Computed values

[r²SCAN] Ba₃Ce₂UN₆ (C2/m): bandgap calculated with spin–orbit coupling (SOC) = 0.00 eV
[r²SCAN] Nb₄InC₂N (P6̄m2): minimum Nb–C interatomic distance = 2.15 Å, minimum Nb–N interatomic distance = 2.32 Å, minimum Nb–In interatomic distance = 3.07 Å
[r²SCAN] Zr₆FeTe₂ (P6̄2m): volume magnetization μ_0M = 0.080 T, P(E_F) = -4 %
[r²SCAN] BaCu₄SbP₂ (P4/mmm): V_zz(Ba) = -4.00 ×10²¹ V/m², EFG asymmetry (Ba) = 0.00, magnitude of C_Q(Ba) = 22.8 MHz, highest pure quadrupole resonance frequency of barium = 11.4 MHz, V_zz(Cu) = -4.22 ×10²¹ V/m², EFG asymmetry (Cu) = 0.02
[r²SCAN+rVV10] ReTe₂Cl₁₂ (P1̄): mean Bader basin volume V_Bader of Re = 13.3 Å³, mean Bader basin volume V_Bader of Te = 18.9 Å³, mean Bader basin volume V_Bader of Cl = 29.4 Å³
[r²SCAN] Co₈Au (I4/mmm): λ_dip (reflectance) = 400 nm, reflectance at the local minimum of the reflection spectrum = 57 %
[r²SCAN] CrCu3Au12 (P4/mmm): g(E_F) = 0.31 per eV per atom
[r²SCAN] BaSrCa₂ (Cmcm): magnitude of C_Q(Sr) = 6.48 MHz, highest pure quadrupole resonance frequency of strontium = 1.08 MHz, V_zz(Ca) = -0.53 ×10²¹ V/m², EFG asymmetry (Ca) = 0.27, magnitude of C_Q(Ca) = 0.521 MHz, highest pure quadrupole resonance frequency of calcium = 0.111 MHz
[r²SCAN+rVV10] Sb₄As₃Se (Pm): width of the hyperbolic region = 0.00 eV, interband ε_2 averaged over 800–2500 nm = 64
[r²SCAN+U] CoUO4 (Imma): single-crystal elastic constant C11 = 281 GPa, single-crystal elastic constant C12 = 39.7 GPa, single-crystal elastic constant C13 = 11.5 GPa, single-crystal elastic constant C22 = 272 GPa, single-crystal elastic constant C23 = 75.2 GPa, single-crystal elastic constant C33 = 229 GPa
[r²SCAN] platinum(II) sulfate (P4₂/m): V_zz(S) = -1.46 ×10²¹ V/m², EFG asymmetry (S) = 0.00, magnitude of C_Q(S) = 2.44 MHz, highest pure quadrupole resonance frequency of sulfur = 1.22 MHz, V_zz(O) = 14.5 ×10²¹ V/m², EFG asymmetry (O) = 0.58
[r²SCAN] CaHgSi (Cmcm): lightness (L*) = 72, colour parameter a* = 2, CIELAB b* = -3, C* = 4
[r²SCAN] Cr₆AlGe (Pm3̄): largest on-site spin moment (sphere-integrated) = 2.23 Bohr magnetons
[r²SCAN+U] TlHgFeF6 (P-31c): absolute local spin moment on Fe including SOC = 4.09 Bohr magnetons
[r²SCAN] HfZr2NiPd3As4 (Pm): bare plasma frequency ω_pl = 0.97 eV, rms band velocity at the Fermi level = 2.26 ×10⁵ m/s, λ × ρ_0 = 127 ×10⁻¹⁶ Ω m², smallest intraband plasma frequency = 0.65 eV, Drude plasma energy (maximum over directions) = 1.21 eV, ρ × λ (best axis) = 77.5 ×10⁻¹⁶ Ω m²
[r²SCAN] strontium zirconate (Imma): average net Bader charge per Sr atom = 1.62 e, average net Bader charge per Zr atom = 2.65 e, average net Bader charge per O atom = -1.42 e
[r²SCAN+U] Bi₃Mn₂Sb₃O₁₄ (R3̄m): B_0 = 167 GPa
[r²SCAN] Pd₅AlSb (P4/mmm): average net Bader charge per Pd atom = -0.46 e, average net Bader charge per Al atom = 1.73 e, average net Bader charge per Sb atom = 0.56 e
[r²SCAN] La₂Pd₃Zn₄In (P4̄m2): mean Bader basin volume V_Bader of La = 22.7 Å³, mean Bader basin volume V_Bader of Pd = 22.9 Å³, mean Bader basin volume V_Bader of Zn = 16.2 Å³, mean Bader basin volume V_Bader of In = 21.7 Å³
[r²SCAN] Sr2Au4InGe3 (P-4m2): volume-specific absorption cross-section σ_abs/V of a small sphere in H₂O (400–700 nm) = 22 μm²/μm³, volume-specific absorption cross-section σ_abs/V of a small sphere in H₂O (700–1350 nm) = 6.3 μm²/μm³
[r²SCAN+U shifted to the HSE06 gap] K2UBr2Cl4 (C2/m): refractive index n_b at 589 nm = 1.70, index of refraction along c at a wavelength of 589 nm = 1.70, index of refraction for 589 nm light polarized perpendicular to the bc-plane = 1.73
[r²SCAN] SrCa2Rh (Cmcm): volume = 32.1 A^3/atom
[HSE06] cadmium selenite (P2₁/c): theoretical energy band gap = 5.14 eV
[r²SCAN] CaAl₆ (P4/nbm): bare plasma frequency ω_pl = 5.03 eV, rms band velocity at the Fermi level = 8.06 ×10⁵ m/s, λ × ρ_0 = 16.8 ×10⁻¹⁶ Ω m², smallest intraband plasma frequency = 3.08 eV, Drude plasma energy (maximum over directions) = 5.76 eV, ρ × λ (best axis) = 13.1 ×10⁻¹⁶ Ω m²
[r²SCAN+rVV10] BaAg₂SbAs (P4/nmm): volume = 25.0 A^3/atom
[r²SCAN] Tm₃Ni₆Al₂ (Im3̄m): V_zz(Ni) = -3.18 ×10²¹ V/m², EFG asymmetry (Ni) = 0.15, magnitude of C_Q(Ni) = 12.4 MHz, highest pure quadrupole resonance frequency of nickel = 6.24 MHz, V_zz(Al) = 2.28 ×10²¹ V/m², EFG asymmetry (Al) = 0.00
[r²SCAN] Y5Fe2S2 (Cmcm): E_form = -0.86 eV atom⁻¹
[r²SCAN+rVV10] C₁₇H₁₆O (P2₁): V_zz(O) = 17.3 ×10²¹ V/m², EFG asymmetry (O) = 0.72, magnitude of C_Q(O) = 10.7 MHz, highest pure quadrupole resonance frequency of oxygen = 2.97 MHz
[r²SCAN] Y₄Co₃Cu (Pmm2): Co–Co nearest-neighbor distance = 2.25 Å, minimum Co–Cu interatomic distance = 2.42 Å, minimum Y–Co interatomic distance = 2.86 Å, minimum Y–Cu interatomic distance = 2.93 Å
[r²SCAN] La₃CoSn (P1̄): minimum La–Co interatomic distance = 2.41 Å, minimum Co–Sn interatomic distance = 2.67 Å
[r²SCAN] La₂Ru₂CP₂ (C2/m) (remark: metallic, and in good metals electrons carry most of the heat): K/μ = 2.01, longitudinal wave speed c_L = 5.45 km s⁻¹, transverse speed of sound = 2.98 km s⁻¹, average speed of sound = 3.32 km s⁻¹, characteristic Debye temperature Θ = 374 K, κ_L,min = 0.91 W/m·K
[HSE06] hexagonal Bi₂Ge₂Te₅ (P3̄m1): theoretical smallest direct band-gap energy E_g,dir = 1.04 eV, bandgap calculated with spin–orbit coupling (SOC) = 0.12 eV, theoretical lowest direct bandgap including spin-orbit interaction = 0.12 eV